Formula; Symmetry; Case; Method; Surface formation energy [J/m²]
Ca2WO5; P21; (11-1) surface; r²SCAN+U; 0.83